[PBE] GaPO4 (I-4, no. 82), (100)-oriented surface, film 9.9 angstroms in thickness: E_vac − E_VBM = 8.48 eV